Calculated properties

TlY(SO4)2 (P-3m1) by HSE -> computed band gap 6.64 eV
BaAcAlTe₄ (P2₁/m) by r2SCAN+rVV10 -> nearest neighbours (Al–Te) 2.59 Å, nearest neighbours (Ac–Te) 3.34 Å, nearest neighbours (Ba–Te) 3.45 Å
yttrium(III) hydroxide (Y(OH)₃) (R3̄) by r²SCAN -> mean electron effective mass 0.54 electron masses
SrYSe₂ (R3̄m) by r2SCAN+rVV10 -> plasma frequency 4.25 eV, rms Fermi velocity 6.97 ×10⁵ m/s, resistivity times mean free path 19.7 ×10⁻¹⁶ Ω m², lowest plasma frequency 3.67 eV, highest plasma frequency 4.51 eV, resistivity times mean free path along best axis 17.7 ×10⁻¹⁶ Ω m²
GaPSe₂S₂ (P1) by r2SCAN+rVV10 -> field gradient Vzz (Ga) 2.47 ×10²¹ V/m², field gradient's asymmetry (Ga) 0.04, quadrupole coupling size (Ga) 10.2 MHz, highest NQR line (Ga) 5.10 MHz, field gradient Vzz (P) 0.40 ×10²¹ V/m², field gradient's asymmetry (P) 0.70
MgCoO2 (P21/m) by r2SCAN+U shifted to the HSE06 gap -> refractive index at long wavelengths 1.91, electronic permittivity 3.65, refractive index at 589 nm 1.95, birefringence at long wavelengths 0.027, birefringence at 589 nm 0.033, Abbe number 35
NpBr₄F (I4/m) by r2SCAN+rVV10 -> nearest neighbours (Np–F) 2.23 Å, nearest neighbours (Np–Br) 2.63 Å
C₇H₄N₂O₂Se (P2₁) by HSE -> computed band gap 2.69 eV
Na₂AgP₂O₇ (C2/c) by r²SCAN -> formation energy -2.06 eV per atom
La₂CuAgAs₂O₂ (P4̄m2) by r²SCAN -> resistivity times mean free path along worst axis 123 ×10⁻¹⁶ Ω m²
CsAg2Sc3Se6 (C2/m) by r2SCAN+rVV10 -> computed least direct gap 1.43 eV
LaAuGe2 (Cmcm) by r²SCAN -> plasma frequency 3.46 eV, rms Fermi velocity 5.82 ×10⁵ m/s, resistivity times mean free path 26.7 ×10⁻¹⁶ Ω m², lowest plasma frequency 2.66 eV, highest plasma frequency 4.20 eV, resistivity times mean free path along best axis 19.8 ×10⁻¹⁶ Ω m²